Simulation summary

Q: What does rev-vdW-DF2//r2SCAN+rVV10 give for the reaction O-H* + O-HfCl3* → (O)2HfCl2* + HCl (later ligand exchange; following O-H* + HfCl4 → O-HfCl3* + HCl; the grafted Hf is bonded to one O and one OH of the surface) on amorphous HfO₂ with 6.7×10¹⁴ OH/cm² (1.19 nm² cell) (remark: r2SCAN+rVV10 missed its lab check on barriers; a higher saddle may lie on the way; may be largely strain; one patch of a glass that a learned potential made)?
A: The activation energy E_a is 0.90 eV, the reverse activation energy from the adsorbed products is 0.25 eV and the overall energy barrier including desorption (largest rise from any state to a later one) is 1.05 eV.